First-principles data

matlockite-type BaFBr (P4/nmm), -1.2% uniaxial strain along [110] by GGA-PBE → E_strain 0.577 meV per atom, stress along the uniaxial loading direction (positive for tension) -0.611 GPa
trigonal PtNiAl3 (P3m1), +3% biaxial strain in the (0001) plane by MACE-MPA-0 (machine-learned potential) → E_strain 21.06 meV per atom, average of the two in-plane principal stresses (tension taken as positive) 7.162 GPa
Ti3VO8 (C2/m), -0.75% biaxial strain in the (100) plane by MACE-MPA-0 (machine-learned potential) → E_strain 1.078 meV per atom, average of the two in-plane principal stresses (tension taken as positive) -2.169 GPa
monoclinic ordered Sn0.5Si0.5Se2 (C2), -0.5% biaxial strain in the (001) plane by MACE-MPA-0 (machine-learned potential) → E_strain 0.187 meV per atom, average of the two in-plane principal stresses (tension taken as positive) -0.183 GPa